Simulation summary

r2SCAN gives Ta4BTe8 [Pbam, no. 55] a net magnetic moment of 0.00 μB/atom.